| Crystal | Symmetry | Case | Theory | Remark | Result |
|---|---|---|---|---|---|
| monoclinic ZrO2 | P21/c | In on Zr's site, net spin 1 μB at charge 0 and 0 μB at charge -1 | DD-r2SCAN | the same atoms are lower as another defect; from an extrapolated curve; such values missed their lab check | relaxation energy (charge 0, from the geometry of charge -1) 1.08 eV; Huang Rhys factor (charge 0, from the geometry of charge -1) 27 |
| wurtzite AlN | - | missing aluminum atom neighboring a substitutional beryllium impurity at the aluminum site, total magnetic moment 1 μB for q = +1 and 0 μB for q = 0, metastable configuration at q = +1 | DD-r2SCAN | the same atoms are lower as another defect; may be a broken-symmetry spin state; the spin is unsure; such values missed their lab check | relaxation energy (charge +1, from the geometry of charge 0) 1.15 eV; Huang Rhys factor (charge +1, from the geometry of charge 0) 21; effective phonon energy (charge +1, along the +1/0 configuration coordinate) 48 meV; relaxation energy (charge 0, from the geometry of charge +1) 1.15 eV; Huang Rhys factor (charge 0, from the geometry of charge +1) 17; effective phonon energy (charge 0, along the +1/0 configuration coordinate) 64 meV |
| diamond cubic Si | - | divacancy, spin state with total moment 1 μB for defect charge +1 and 0 μB for defect charge 0 | HISS | may be a broken-symmetry spin state; such values missed their lab check | relaxation energy (charge +1, from the geometry of charge 0) 0.14 eV; Huang Rhys factor (charge +1, from the geometry of charge 0) 6.5; effective phonon energy (charge +1, along the +1/0 configuration coordinate) 21 meV; relaxation energy (charge 0, from the geometry of charge +1) 0.18 eV; Huang Rhys factor (charge 0, from the geometry of charge +1) 7.8; effective phonon energy (charge 0, along the +1/0 configuration coordinate) 22 meV |
| quartz (SiO₂) | P3₂21 | substitutional phosphorus impurity at the oxygen site, total magnetic moment 1 μB for q = +2 and 2 μB for q = +1, metastable configuration at q = +2 | DD-r2SCAN | it has rearranged away from the named sites; the spin is unsure; such values missed their lab check | relaxation energy (charge +2, from the geometry of charge +1) 2.72 eV; relaxation energy (charge +1, from the geometry of charge +2) 3.14 eV |